Calculated properties

PBE0-D3(BJ)//ωB97X-D3(BJ) gives the gas-phase dissociative ionization e⁻ + SiCl3(NEt2) → SiCl3⁺ + NEt2 + 2 e⁻ (remark: not checked against measurements) a thermochemical threshold Eth(0 K) of 11.89 eV.
ωB97M-V//ωB97X-D3(BJ) gives the gas-phase dissociative ionization e⁻ + Mo(NtBu)Me → Mo(NtBu)⁺ + CH3 + 2 e⁻ (remark: not checked against measurements) a thermochemical threshold Eth(0 K) of 8.84 eV.
PBE0-D3(BJ)//ωB97X-D3(BJ) predicts that the gas-phase dissociative ionization e⁻ + ZnMe(NSi2H6) → Zn(NSi2H6)⁺ + CH3 + 2 e⁻ (remark: not checked against measurements) has a thermochemical threshold Eth(0 K) of 11.34 eV.
ωB97M-V//ωB97X-D3(BJ) predicts that the gas-phase dissociative electron attachment e⁻ + n-C4H10 → C2H5⁻ + C2H5 (parent molecule: butane) (remark: not checked against measurements) has a thermochemical threshold Eth(0 K) of 3.93 eV.
PBE0-D3(BJ)//ωB97X-D3(BJ) predicts that the C6F5 + F⁻ channel of DEA to gaseous C6F6 (parent molecule: hexafluorobenzene) (remark: not checked against measurements) has a thermochemical threshold Eth(0 K) of 1.94 eV.
r2SCAN-D4//ωB97X-D3(BJ) predicts that the gas-phase dissociative electron attachment e⁻ + iPr-fmd → (CH3)2CHNCHN + iPr⁻ (parent molecule: the neutral radical of the N,N'-diisopropylformamidinato ligand) (remark: not checked against measurements) has a thermochemical threshold Eth(0 K) of 3.39 eV.
B2GP-PLYP-D3(BJ)//ωB97X-D3(BJ) predicts that the gas-phase dissociative ionization e⁻ + Ga(C5Me5) → Ga + C5Me5⁺ + 2 e⁻ (remark: not checked against measurements) has a thermochemical threshold Eth(0 K) of 10.26 eV.
r2SCAN-D4//ωB97X-D3(BJ) gives the gas-phase dissociative ionization e⁻ + dmae → CH2NMe2⁺ + HCHO + 2 e⁻ (parent molecule: 2-dimethylaminoethoxyl radical) (remark: not checked against measurements) a thermochemical threshold Eth(0 K) of 6.11 eV.
r2SCAN-D4//ωB97X-D3(BJ) predicts that the gas-phase dissociative ionization e⁻ + MoCl3(NMe2) → MoCl3⁺ + NMe2 + 2 e⁻ (remark: not checked against measurements) has a thermochemical threshold Eth(0 K) of 11.63 eV.
CCSD(T)//ωB97X-D3(BJ) gives the gas-phase dissociative ionization e⁻ + SiH2(PMe3) → SiH2⁺ + PMe3 + 2 e⁻ (remark: not checked against measurements) a thermochemical threshold Eth(0 K) of 10.71 eV.
B2GP-PLYP-D3(BJ)//ωB97X-D3(BJ) gives the gas-phase ion-pair dissociation e⁻ + CFBr3 → CBr3⁺ + F⁻ + e⁻ (remark: not checked against measurements) a thermochemical threshold Eth(0 K) of 8.71 eV.
CCSD(T)//ωB97X-D3(BJ) predicts that the Rh(OH)⁻ + OH channel of dissociative attachment to Rh(OH)2 in the gas phase (remark: not checked against measurements; a ground state's spin is unsure) has a thermochemical threshold Eth(0 K) of 2.27 eV.
PBE0-D3(BJ)//ωB97X-D3(BJ) predicts that the Pt(CO)3⁻ + NH3 channel of dissociative attachment to Pt(CO)3(NH3) in the gas phase (remark: not checked against measurements) has a thermochemical threshold Eth(0 K) of -1.18 eV.
r2SCAN-D4//ωB97X-D3(BJ) predicts that dissociative electron attachment to gas-phase Ga(allyl) yielding allyl⁻ and Ga (remark: not checked against measurements) has a thermochemical threshold Eth(0 K) of 1.85 eV.
ωB97M-V//ωB97X-D3(BJ) gives the gas-phase electron-impact dissociative ionization e + Co(CO)2(NO)(N2) → Co(CO)2(N2)⁺ + NO + 2e (remark: not checked against measurements; spin-contaminated) a thermochemical threshold Eth(0 K) of 8.14 eV.
CCSD(T)//ωB97X-D3(BJ) gives the gas-phase dissociative ionization e⁻ + LaBr3 → LaBr2 + Br⁺ + 2 e⁻ (remark: not checked against measurements) a thermochemical threshold Eth(0 K) of 16.33 eV.
r2SCAN-D4//ωB97X-D3(BJ) predicts that the gas-phase ion-pair formation e⁻ + triazole → C2H2N3⁺ (SMILES C1=NC=N[N]1) + H⁻ + e⁻ (parent molecule: 1,2,4-triazole) (remark: not checked against measurements; a ground state's spin is unsure) has a thermochemical threshold Eth(0 K) of 13.90 eV.
PBE0-D3(BJ)//ωB97X-D3(BJ) predicts that the gas-phase ion-pair formation e⁻ + MeC≡CMe → CH3CC⁻ + CH3⁺ + e⁻ (parent molecule: 2-butyne) (remark: not checked against measurements) has a thermochemical threshold Eth(0 K) of 12.76 eV.
PBE0-D3(BJ)//ωB97X-D3(BJ) predicts that the gas-phase dissociative electron attachment e⁻ + n-C4F9 → n-C3F7⁻ + CF2 (parent molecule: nonafluorobutyl radical) (remark: not checked against measurements) has a thermochemical threshold Eth(0 K) of 0.62 eV.
r2SCAN-D4//ωB97X-D3(BJ) gives H⁺ fragment ion production via e⁻ + AlH(OSiH3) → Al(OSiH3) + H⁺ + 2e⁻ in the gas phase (remark: not checked against measurements) a thermochemical threshold Eth(0 K) of 15.27 eV.
B2GP-PLYP-D3(BJ)//ωB97X-D3(BJ) gives the gas-phase ion-pair formation e⁻ + Si(SiH3)3 → Si(SiH3)2⁻ + SiH3⁺ + e⁻ (remark: not checked against measurements) a thermochemical threshold Eth(0 K) of 8.73 eV.
ωB97M-V//ωB97X-D3(BJ) gives the gas-phase dissociative ionization e⁻ + Hdmae → (CH3)2NCHCH2OH⁺ + H + 2 e⁻ (parent molecule: 2-dimethylaminoethanol) a thermochemical threshold Eth(0 K) of 9.19 eV.
r2SCAN-D4//ωB97X-D3(BJ) predicts that the gas-phase dissociative ionization e⁻ + SnCl2(NEt2) → SnCl2 + NEt2⁺ (rearranged) + 2 e⁻ (remark: not checked against measurements) has a thermochemical threshold Eth(0 K) of 6.34 eV.
PBE0-D3(BJ)//ωB97X-D3(BJ) gives the gas-phase dissociative electron attachment e⁻ + Mg(OH)(OEt) → Mg(OH)⁻ + OEt (remark: not checked against measurements; a structure keeps a stray imaginary mode) a thermochemical threshold Eth(0 K) of 2.63 eV.
CCSD(T)//ωB97X-D3(BJ) gives the gas-phase ion-pair dissociation e⁻ + Mo(O)H → MoH⁺ + O⁻ + e⁻ (remark: not checked against measurements; some of this molecule's thresholds have a large triples correction) a thermochemical threshold Eth(0 K) of 12.24 eV.
PBE0-D3(BJ)//ωB97X-D3(BJ) predicts that the ZnCl(C2H4) + Cl⁻ channel of DEA to gaseous ZnCl2(C2H4) (remark: not checked against measurements) has a thermochemical threshold Eth(0 K) of 0.55 eV.
PBE0-D3(BJ)//ωB97X-D3(BJ) predicts that the gas-phase dissociative electron attachment e⁻ + MoCl4(NEtMe) → MoCl4⁻ + NEtMe (remark: not checked against measurements) has a thermochemical threshold Eth(0 K) of -0.94 eV.
PBE0-D3(BJ)//ωB97X-D3(BJ) gives the gas-phase dissociative ionization e⁻ + HfCpCl2 → HfCpCl + Cl⁺ + 2 e⁻ (remark: not checked against measurements; a ground state's spin is unsure) a thermochemical threshold Eth(0 K) of 18.22 eV.
r2SCAN-D4//ωB97X-D3(BJ) predicts that the electron-impact fragmentation of CHF2CF2 gas into the positive ion CHF2⁺ and the negative ion CF2⁻ (parent molecule: 1,1,2,2-tetrafluoroethyl radical) (remark: not checked against measurements) has a thermochemical threshold Eth(0 K) of 10.86 eV.
r2SCAN-D4//ωB97X-D3(BJ) gives the CF2⁺ + CFBr + 2e⁻ fragmentation channel of gas-phase C2F3Br under electron impact (parent molecule: bromotrifluoroethylene) a thermochemical threshold Eth(0 K) of 14.76 eV.
r2SCAN-D4//ωB97X-D3(BJ) gives the gas-phase dissociative electron attachment e⁻ + HfMe(NMe2)2 → HfMe(NMe2) + NMe2⁻ (remark: not checked against measurements; the spin-orbit correction may lower a closed shell slightly too much) a thermochemical threshold Eth(0 K) of 3.53 eV.
r2SCAN-D4//ωB97X-D3(BJ) predicts that the GaF + Br⁻ channel of DEA to gaseous GaFBr (remark: not checked against measurements) has a thermochemical threshold Eth(0 K) of -1.74 eV.